First-principles data

According to BEEF-vdW, tetragonal intermetallic TiV2 (110) in I4/mmm (10.7 Å thick) has a density of states within about 0.2 eV of the Fermi level of 1.655 states/eV per atom. According to hybrid DFT (HSE06), tetragonal intermetallic Hf2Pt2GaBi in I-42d has a volume of 21.0 Å³/atom. At the hybrid DFT (HSE06) level, monoclinic Cd4Hg6SSe4Te5 in Pm (remark: doubtful: it includes the strain energy of another functional's geometry) shows an energy of mixing from Cd2Hg3Se2Te3 and Cd2Hg3Se2S3 in the R3m structure of -4.728 meV/atom. According to hybrid DFT (HSE06), hexagonal intermetallic Mn5Rh in P-62m has a density of states within about 0.2 eV of the Fermi level of 0.842 states/eV per atom. According to AM05, Au substituting for Ge in A15 GeNb3 (sublattice concentration 1/8) has a density of states within about 0.4 eV of the Fermi level of 1.067 states/eV per atom. At the LMBJ level, K2ScTlCl6 in R3 shows a computed widest gap near the Fermi level of 4.171 eV and a computed gap between filled and empty levels of 4.171 eV. At the MACE-MPA-0 (machine-learned potential) level, Ti3Pt in Pm-3n shows a bulk modulus of 187 GPa. At the vdW-DF-cx level, Sn substituting for Sb in rhombohedral CaHSbZn in R3m (x_Sn = 12.5%) shows a computed gap between filled and empty levels of 0.000 eV.